{"compound": "HfTi2", "space_group": "P6/mmm", "method": "LDA (VWN)", "mean density of states in a window of roughly ±0.2 eV centred on E_F [states/eV per atom]": 0.941, "avg. Fermi velocity v_F [10⁵ m/s]": 2.581}
{"compound": "Zr2Pt3In2", "space_group": "R-3m, rhombohedral", "method": "r²SCAN", "mean density of states in a window of roughly ±0.2 eV centred on E_F [states/eV per atom]": 0.531}
{"compound": "LaZnSbN", "space_group": "R3m, rhombohedral", "method": "r²SCAN", "mean density of states in a window of roughly ±0.2 eV centred on E_F [states/eV per atom]": 0.368, "avg. Fermi velocity v_F [10⁵ m/s]": 5.352, "ħω_p (directional average) [eV]": 3.965, "ab-plane unscreened plasma frequency [eV]": 4.797, "intraband plasma energy for polarisation parallel to the c axis [eV]": 1.072, "ρ_0λ averaged over transport directions [10⁻¹⁶ Ω m²]": 20.85}
{"compound": "HfTaNbC3", "space_group": "P3m1, trigonal", "system": "+2.4% biaxial strain in the (11-20) plane", "method": "HSE06", "mean density of states in a window of roughly ±0.2 eV centred on E_F [states/eV per atom]": 0.234}
{"compound": "TaAl", "space_group": "P63/mmc", "method": "HSE06", "mean density of states in a window of roughly ±0.2 eV centred on E_F [states/eV per atom]": 0.329, "avg. Fermi velocity v_F [10⁵ m/s]": 7.267}
{"compound": "Fe4HfSi3", "space_group": "P4/mmm, tetragonal", "method": "LDA", "mean density of states in a window of roughly ±0.2 eV centred on E_F [states/eV per atom]": 0.342}
{"compound": "RuCoAl", "space_group": "Cmcm, orthorhombic", "system": "-1.6% biaxial strain in the (001) plane", "method": "PBEsol+SOC", "mean density of states in a window of roughly ±0.2 eV centred on E_F [states/eV per atom]": 1.028, "highest spin magnetic moment among all atomic sites [μB]": 1.514, "maximum absolute m_orb over all atomic sites [μB]": 0.081}
{"compound": "Pt2CuZn", "space_group": "Fm-3m, cubic", "method": "LDA (VWN)", "mean density of states in a window of roughly ±0.2 eV centred on E_F [states/eV per atom]": 0.172, "avg. Fermi velocity v_F [10⁵ m/s]": 9.906}
{"compound": "Ti4BN3", "space_group": "Pm-3m", "method": "mBEEF", "mean density of states in a window of roughly ±0.2 eV centred on E_F [states/eV per atom]": 0.342}
{"compound": "MAX-phase Ta2GaC", "method": "LDA", "mean density of states in a window of roughly ±0.2 eV centred on E_F [states/eV per atom]": 0.372}
{"compound": "Mo2CoB2", "space_group": "Immm, orthorhombic", "system": "-0.5% biaxial strain in the (001) plane", "method": "HISS", "mean density of states in a window of roughly ±0.2 eV centred on E_F [states/eV per atom]": 0.383, "E_strained − E_unstrained [meV/atom]": 1.157, "mean in-plane stress σ_∥ (positive = tensile) [GPa]": -3.767}
{"compound": "BaNi3", "space_group": "R-3m", "system": "+2% uniaxial strain along [0001], other dimensions held", "method": "r²SCAN", "mean density of states in a window of roughly ±0.2 eV centred on E_F [states/eV per atom]": 0.837, "avg. Fermi velocity v_F [10⁵ m/s]": 3.123, "E_strained − E_unstrained [meV/atom]": 3.043, "uniaxial normal stress (compression negative) [GPa]": 2.495}